Simulation summary

gaseous Ru(tfac)2, tfac: trifluoroacetylacetonato
functional: PBE0-D3(BJ)
electric dipole moment: 0.00 D
HOMO level: -6.06 eV
theoretical frontier orbital energy gap: 3.31 eV
zero-point correction: 475.2 kJ/mol
standard entropy S° at 298 K: 638 J/(mol K)
wavenumber of the strongest IR-active mode in the harmonic approximation: 1633 cm⁻¹

gaseous PdCl2(PMe3)2
functional: PBE0-D3(BJ)
electric dipole moment: 0.03 D
HOMO level: -6.44 eV
theoretical frontier orbital energy gap: 5.02 eV
zero-point correction: 610.1 kJ/mol
standard entropy S° at 298 K: 584 J/(mol K)
wavenumber of the strongest IR-active mode in the harmonic approximation: 966 cm⁻¹

gaseous ScFCl2, name: dichlorofluoroscandium
functional: ωB97M-V without VV10//ωB97X-D3(BJ)
μ: 0.40 D

gaseous [Y(OEt)3]2
functional: PBE0-D3(BJ)
electric dipole moment: 0.03 D
HOMO level: -6.99 eV
theoretical frontier orbital energy gap: 6.40 eV
zero-point correction: 1099.4 kJ/mol
standard entropy S° at 298 K: 848 J/(mol K)
wavenumber of the strongest IR-active mode in the harmonic approximation: 1200 cm⁻¹

gaseous In(C7H11N2)(Me)2 (C7H11N2 has SMILES CN(C)Cc1ccc[n-]1), from the crystal with space group P21/c, 4 formula units per primitive cell, hypothetical packing copied from the Al analogue
functional: rev-vdW-DF2
dipole moment μ: 4.64 D
average indium–nitrogen bond length: 2.287 angstrom
average indium–carbon bond length: 2.169 angstrom

gaseous HfCpCl2, name: dichloro(cyclopentadienyl)hafnium
functional: ωB97M-V without VV10//ωB97X-D3(BJ)
μ: 3.52 D

neutral Se atom interacting with a neutral Ir atom in vacuum, for the lowest state found, signed by the polarity of the iridium end
functional: scalar-relativistic r2SCAN
net electric dipole at a pair distance of 0.8 Å: -2.01 D
net electric dipole at a pair distance of 0.9 Å: -1.10 D
net electric dipole at a pair distance of 1 Å: -1.95 D
net electric dipole at a pair distance of 1.1 Å: -1.29 D
net electric dipole at a pair distance of 1.2 Å: -1.15 D
net electric dipole at a pair distance of 1.3 Å: -0.64 D

gaseous AlCl3(OH2)
functional: PBE0-D3(BJ)
electric dipole moment: 5.08 D
HOMO level: -8.74 eV
theoretical frontier orbital energy gap: 7.35 eV
zero-point correction: 79.9 kJ/mol
standard entropy S° at 298 K: 375 J/(mol K)
wavenumber of the strongest IR-active mode in the harmonic approximation: 602 cm⁻¹

gaseous SiI4, name: silicon tetraiodide
functional: ωB97M-V without VV10//ωB97X-D3(BJ)
μ: 0.00 D

gaseous GeMe3(SiCl3)
functional: PBE0-D3(BJ)
electric dipole moment: 3.01 D
HOMO level: -7.80 eV
theoretical frontier orbital energy gap: 7.40 eV
zero-point correction: 305.7 kJ/mol
standard entropy S° at 298 K: 491 J/(mol K)
wavenumber of the strongest IR-active mode in the harmonic approximation: 569 cm⁻¹

gaseous WOBr, name: bromooxotungsten
functional: ωB97M-V without VV10//ωB97X-D3(BJ)
μ: 1.60 D

gaseous BClI, name: chloroiodoboron
functional: ωB97M-V without VV10//ωB97X-D3(BJ)
μ: 0.41 D

an isolated pair of neutral Na and Ni atoms, lowest electronic state found, positive if the Ni end is positive
functional: scalar-relativistic r2SCAN
net electric dipole at a pair distance of 0.15 Å: -3.22 D
net electric dipole at a pair distance of 0.2 Å: -2.99 D
net electric dipole at a pair distance of 0.25 Å: -2.71 D
net electric dipole at a pair distance of 0.3 Å: 1.17 D
net electric dipole at a pair distance of 0.35 Å: 1.17 D
net electric dipole at a pair distance of 0.4 Å: 1.16 D

gaseous [Cd(NMe2)2]2
functional: PBE0-D3(BJ)
electric dipole moment: 0.67 D
HOMO level: -5.20 eV
theoretical frontier orbital energy gap: 4.31 eV
zero-point correction: 852.8 kJ/mol
standard entropy S° at 298 K: 672 J/(mol K)
wavenumber of the strongest IR-active mode in the harmonic approximation: 2920 cm⁻¹

neutral Ti atom interacting with a neutral Cs atom in vacuum, for the lowest state found, signed by the polarity of the cesium end
functional: scalar-relativistic r2SCAN
net electric dipole at a pair distance of 1.3 Å: -0.22 D
net electric dipole at a pair distance of 1.4 Å: -0.38 D
net electric dipole at a pair distance of 1.5 Å: -0.18 D
net electric dipole at a pair distance of 1.6 Å: 0.39 D
net electric dipole at a pair distance of 1.8 Å: 1.41 D
net electric dipole at a pair distance of 2 Å: 3.05 D

an isolated pair of neutral V and Br atoms, lowest electronic state found, positive if the Br end is positive
functional: scalar-relativistic r2SCAN
net electric dipole at a pair distance of 2 Å: -2.53 D

gaseous W(OB(OSiH3)2)F5
functional: ωB97X-D3(BJ)
dipole moment μ: 3.97 D

gaseous IrH3, name: iridium trihydride
functional: ωB97M-V without VV10//ωB97X-D3(BJ)
μ: 2.28 D

gaseous ZnMe2(NCMe), NCMe: acetonitrile
functional: PBE0-D3(BJ)
electric dipole moment: 5.47 D
HOMO level: -6.48 eV
theoretical frontier orbital energy gap: 5.93 eV
zero-point correction: 305.8 kJ/mol
standard entropy S° at 298 K: 447 J/(mol K)
wavenumber of the strongest IR-active mode in the harmonic approximation: 715 cm⁻¹

gaseous Zn(allyl)2
functional: PBE0-D3(BJ)
electric dipole moment: 1.11 D
HOMO level: -6.10 eV
theoretical frontier orbital energy gap: 5.47 eV
zero-point correction: 364.9 kJ/mol
standard entropy S° at 298 K: 408 J/(mol K)
wavenumber of the strongest IR-active mode in the harmonic approximation: 1694 cm⁻¹

gaseous MoO2(SiH3)(acac), acac: acetylacetonate
functional: ωB97X-D3(BJ)
remark: a species has a lower, rearranged form
dipole moment μ: 7.55 D

neutral Co atom interacting with a neutral Sb atom in vacuum, for the lowest state found, signed by the polarity of the antimony end
functional: scalar-relativistic r2SCAN
net electric dipole at a pair distance of 1.3 Å: -0.16 D
net electric dipole at a pair distance of 1.4 Å: 0.12 D
net electric dipole at a pair distance of 1.5 Å: -0.32 D
net electric dipole at a pair distance of 1.6 Å: -0.96 D
net electric dipole at a pair distance of 1.8 Å: -1.45 D
net electric dipole at a pair distance of 2 Å: -1.85 D

gaseous MoH(OSi(OSiH3)3)F4
functional: ωB97X-D3(BJ)
dipole moment μ: 2.87 D

gaseous (CF3)2CO, name: hexafluoroacetone
functional: ωB97M-V without VV10//ωB97X-D3(BJ)
μ: 0.48 D
orientationally averaged static electronic polarizability: 6.77 Å3

gaseous SiCl4(AsH3)
functional: PBE0-D3(BJ)
electric dipole moment: 0.16 D
HOMO level: -7.87 eV
theoretical frontier orbital energy gap: 6.98 eV
zero-point correction: 78.4 kJ/mol
standard entropy S° at 298 K: 468 J/(mol K)
wavenumber of the strongest IR-active mode in the harmonic approximation: 618 cm⁻¹

gaseous AcOH, name: acetic acid
functional: ωB97M-V without VV10//ωB97X-D3(BJ)
μ: 1.77 D
orientationally averaged static electronic polarizability: 5.06 Å3

neutral Y atom interacting with a neutral Pt atom in vacuum, for the lowest state found, signed by the polarity of the platinum end
functional: scalar-relativistic r2SCAN
net electric dipole at a pair distance of 0.8 Å: -4.79 D
net electric dipole at a pair distance of 0.9 Å: -4.78 D
net electric dipole at a pair distance of 1 Å: -5.06 D
net electric dipole at a pair distance of 1.1 Å: -5.42 D
net electric dipole at a pair distance of 1.2 Å: -5.70 D
net electric dipole at a pair distance of 1.3 Å: -5.86 D

gaseous [GeI2]2
functional: PBE0-D3(BJ)
electric dipole moment: 1.59 D
HOMO level: -7.06 eV
theoretical frontier orbital energy gap: 4.43 eV
zero-point correction: 8.4 kJ/mol
standard entropy S° at 298 K: 487 J/(mol K)
wavenumber of the strongest IR-active mode in the harmonic approximation: 224 cm⁻¹

gaseous SnH2(NCMe), NCMe: acetonitrile
functional: PBE0-D3(BJ)
electric dipole moment: 7.04 D
HOMO level: -5.44 eV
theoretical frontier orbital energy gap: 4.61 eV
zero-point correction: 152.7 kJ/mol
standard entropy S° at 298 K: 352 J/(mol K)
wavenumber of the strongest IR-active mode in the harmonic approximation: 1702 cm⁻¹

gaseous InCl2(NSi2H6), NSi2H6: disilylamido
functional: PBE0-D3(BJ)
electric dipole moment: 1.41 D
HOMO level: -7.99 eV
theoretical frontier orbital energy gap: 5.52 eV
zero-point correction: 153.1 kJ/mol
standard entropy S° at 298 K: 452 J/(mol K)
wavenumber of the strongest IR-active mode in the harmonic approximation: 935 cm⁻¹

gaseous W(OC6H5)F5
functional: ωB97X-D3(BJ)
dipole moment μ: 4.94 D

gaseous [CoI2]2
functional: PBE0-D3(BJ)
remark: a ground state's spin is unsure
electric dipole moment: 0.19 D
HOMO level: -7.63 eV
theoretical frontier orbital energy gap: 3.98 eV
zero-point correction: 8.3 kJ/mol
standard entropy S° at 298 K: 492 J/(mol K)
wavenumber of the strongest IR-active mode in the harmonic approximation: 285 cm⁻¹